DFT results

Calculations on a Sn_Sb center in FrPbSb in C2/m (on 1 of 12 sublattice sites) with r²SCAN yield a lattice parameter a of 14.62 angstrom, a b-axis length of 4.659 angstrom, a unit cell dimension c of 9.230 angstrom, a mean dopant-site bond length (CN = 3) of 3.029 angstrom and a relative change in volume per atom of -0.127 %.